Simulation summary

an isolated pair of neutral O and Cs atoms, lowest electronic state found, relative to the separate atoms
functional: scalar-relativistic CCSD(T)
remark: not checked against measurements
potential energy of interaction with the atoms 0.2 Å apart: 7996.8 eV
potential energy of interaction with the atoms 0.25 Å apart: 4927.2 eV
potential energy of interaction with the atoms 0.3 Å apart: 3256.8 eV
potential energy of interaction with the atoms 0.35 Å apart: 2272.6 eV
potential energy of interaction with the atoms 0.4 Å apart: 1630.8 eV
potential energy of interaction with the atoms 0.45 Å apart: 1184.0 eV

cubic ruthenium aluminide (RuAl) (space group #221), step along [011] on the Al-terminated (100) surface, unreconstructed, one layer high, from the vicinal (5 -1 1) surface with terraces 10.5 Å wide, third lowest-energy edge termination in PBEsol at midway chemical potentials, whose least coordinated atom is Al with 7 neighbours, with 1 fewer Al atom per period than the crystal and its terraces would have
functional: RPBE on rescaled PBEsol geometries
remark: such dipoles came out smaller than the few measured ones
step dipole moment per repeat unit (positive when it reduces the work function): -0.878 D

a-InGaZnO (In:Ga:Zn = 3:1:2), O atom (bonded to 3 In and 1 Zn; 3.78 Å from the defect) at an O vacancy (charge 0; the missing O was bonded to 2 In, 1 Ga and 1 Zn; nearest metals In at 1.5 Å, In at 1.7 Å, Ga at 2.3 Å, Zn at 2.9 Å and Ga at 3.4 Å)
functional: HSE06 on r2SCAN geometries
remark: such values missed their lab check; a learned potential made the glass; includes a lasting rearrangement of the glass
¹⁷O quadrupole coupling C_Q (eQV_zz/h): -1.96 MHz

second transition state in the aqueous cleavage of the Hf-O bond of Hf(OH)3-OY(OH)2(H2O) (a cluster model of doped or mixed HfO2) by HCl, 3 further explicit waters, etchant at 1 mol/L, its parts already together, a path on which the metal first binds the new group; at this point: Hf-O breaks
functional: ωB97M-V/SMD//B3LYP-D4
Wiberg bond order between the central Hf and the leaving O: 0.09
q_IAO(central Hf): 1.68 e
IAO atomic charge on the departing O atom: -0.89 e

free pair of neutral cobalt and cesium atoms, lowest-energy electronic solution found, vs. two non-interacting atoms
functional: scalar-relativistic r2SCAN
remark: not checked against measurements; r2SCAN's free Co atom has a configuration that isn't the lowest in CCSD(T)
potential energy of interaction with the atoms 1.6 Å apart: 8.768 eV
potential energy of interaction with the atoms 1.8 Å apart: 3.065 eV
potential energy of interaction with the atoms 2 Å apart: 0.588 eV
potential energy of interaction with the atoms 2.2 Å apart: -0.318 eV
potential energy of interaction with the atoms 2.4 Å apart: -0.836 eV

amorphous ternary oxide containing indium and gallium in a mole ratio of 1 to 5, In atom (neighbours O at 2.09, 2.12, 2.18, 2.23 and 2.28 Å; nearest metal Ga at 3.13 Å; 6.49 Å from the defect) at an O vacancy holding one H (charge 0; as H on metal; the missing O was bonded to 3 Ga; nearest metals Ga at 1.7 Å, Ga at 1.8 Å, Ga at 2.2 Å, Ga at 3.4 Å and Ga at 3.5 Å)
functional: LAK on r2SCAN geometries
remark: a learned potential made the glass; it may ionize in a larger cell; this form is never the stable one in HSE06
atomic s spin population ρs in the PAW sphere: 0.006 electrons
atomic p spin population (PAW sphere): 0.000 electrons
d-orbital spin population in the atom's PAW sphere: 0.000 electrons

the gas-phase reaction Hf(CH3)2Cp2 + cyclo[CH2SiH2CH2SiH2] → Hf(CH2SiH2CH2SiH2CH3)(CH3)Cp2, second reactant: a molecular model of a carbosilane ring of two Si; surface modeled: a low-k organosilicate
functional: ωB97X-D3(BJ)
Hirshfeld (stockholder) charge of hafnium in the product: 0.54 e
Hirshfeld (stockholder) charge on the silicon atom at the site of reaction in the product: 0.33 e

reaction MoOCl₄* + B* → MoOCl₃* + BCl* on Mo(110) precovered with 23.2 B per nm², A = 1.12 nm²
functional: RPBE//rev-vdW-DF2
remark: the barrier may be too high, as the path starts above the reactants' lowest state; the clean surface was searched harder than the layer; DFT didn't follow the whole path; it binds differently on the clean surface
transition-state energy relative to that on the clean surface, both referenced to the gas phase: 3.07 eV